Simulation summary

Within r²SCAN, CuPt4La (space group P-6m2) is found to have a mean Bader charge on lanthanum atoms of 1.78 e, a mean Bader charge on platinum atoms of -0.49 e and a mean Bader charge on copper atoms of 0.19 e.
Sn2In2Se5 (space group C2/m) was studied in r²SCAN with spin–orbit coupling, where its valence-band spin splitting equals 0.00 meV, its α (VB spin splitting) equals 0.00 eV Å, its conduction-electron spin splitting equals 0.00 meV and its coefficient α of the linear-in-k spin splitting in the conduction band equals 0.00 eV Å.
Within r²SCAN, Ni2VGa (space group Fm-3m) is found to have a L* (CIELAB colour) of 79, a CIELAB a* of 0.00, a colour coordinate b* of -6 and a chroma in the CIE L*a*b* colour space of 6.
Eu2NaSe3 (space group Immm) was studied in r²SCAN+rVV10, where its 5d orbital population per Eu atom (occupied states) equals 1.6, its 4f orbital population per Eu atom (occupied states) equals 6.6, its barycentre of the filled part of the Eu 4f band referenced to the Fermi energy equals -0.54 eV, its 4p orbital population per Se atom (occupied states) equals 4.7 and its barycentre of the filled part of the Se 4p band referenced to the Fermi energy equals -2.02 eV.